Simulation summary

## Ca1 Ga2 Se4 [P-42m]
HSE06 results
enthalpy of formation: -1.04 eV/atom

## Ca1 Ni1 Rh1 Si2 [I-4m2]
LDA results
enthalpy of formation: -0.85 eV/atom

## Ba1 Co2 Ga2 Sn4 Sr1 [Amm2]
PET-OMat-S (machine-learned potential) results
enthalpy of formation: -0.35 eV/atom

## Nb1 Ta1 Zn1 [P4/nmm]
HSE06 results
enthalpy of formation: 0.13 eV/atom

## ScCoFeGe2 [I-4m2]
r²SCAN results
enthalpy of formation: -0.33 eV/atom

## Na2 O6 S1 Si1 [R3]
r²SCAN results
enthalpy of formation: -1.84 eV/atom

## Cu4 Si1 [Cmmm]
r²SCAN+SOC results
enthalpy of formation: 0.05 eV/atom

## Pb1 Se4 Sn2 Zn1 [C2/m]
LDA results
enthalpy of formation: -0.39 eV/atom

## CaSeO4 [I41/amd]
PBEsol results
enthalpy of formation: -1.73 eV/atom
lab value: CaSeO4 (phase not stated): formation enthalpy -265.25 kcal/mol (298 K)

## Al1 Au2 Mg1 [Fm-3m]
N12 results
enthalpy of formation: -0.41 eV/atom

## N1 Nb1 Ti1 [P4/nmm]
r²SCAN results
enthalpy of formation: -1.25 eV/atom

## Ag1 Cu1 Zr1 [P4/nmm]
PBEsol results
enthalpy of formation: -0.05 eV/atom

## Pb5 Se1 Te4 [R3m]
MS-PBEl results
remark: doubtful: it includes the strain energy of another functional's geometry
enthalpy of formation: -0.25 eV/atom

## Au2 Ca1 In1 S4 [I-42m]
vdW-DF-cx results
enthalpy of formation: -0.80 eV/atom

## Li1 Se2 Y1 [P-3m1]
PBEsol results
enthalpy of formation: -1.69 eV/atom

## Cu2 Mg1 Sr1 [P63/mmc]
AM05+SOC results
remark: doubtful: it includes the strain energy of another functional's geometry
enthalpy of formation: 0.00 eV/atom